Calculated properties

formula	system	functional	remark	result
reaction Ru(CH3)Cp(CO)2* → Ru(CH3)Cp(CO)* + CO* on Ru(0001) precovered with 6.3 CH3 per nm²	cell cross-section 1.59 nm^2	RPBE//rev-vdW-DF2	the layer rearranges into a higher form than its reference, and a lower one may exist; the search may have missed a lower arrangement of the layer; the reactant is unbound in this method, so this means little	barrier height from the adsorbed reactant to the transition state 0.22 eV
reaction Ir(C2H4)2(Cp)* → Ir(C2H4)(Cp)* + C2H4* on Ir(111) precovered with 3.7 NH per nm²	cell cross-section 1.61 nm^2	RPBE//rev-vdW-DF2	the layer has a lower arrangement that the search missed; the search may have missed a lower arrangement of the layer; a lower path, on which other bonds change too, may exist; DFT didn't follow the whole path	barrier height from the adsorbed reactant to the transition state 2.36 eV; ETS − E(gas-phase reactant) 2.45 eV
reaction Rh(acac)(cod)* → Rh(acac)* + cod* on Rh(211) precovered with 11.2 B per nm²	1.78 nm² cell, acac: acetylacetonate, cod: 1,5-cyclooctadiene	optB88-vdW//rev-vdW-DF2	the same calculation in rev-vdW-DF2 missed its lab check on clean surfaces' barriers; the surface itself rearranges; the barrier may be far too high, as the path may not begin at the reactant's lowest pose; DFT didn't follow the whole path	barrier height from the adsorbed reactant to the transition state 0.83 eV